Simulation summary

According to r²SCAN, rhombohedral Sn3NO4F3 in R3 (remark: doubtful: two programs disagree under PBEsol) has an average volume per atom of 17.5 Å³/atom.
At the r²SCAN level, orthorhombic Y2Mn2Ga in Cmmm shows an average volume per atom of 19.6 Å³/atom.
According to GGA-PBEsol, monoclinic NaAsS2 in C2/c (remark: doubtful) has a low-frequency dielectric constant of 34.9.
According to r²SCAN, LuSc2S4 in C2/m has an average volume per atom of 21.0 Å³/atom.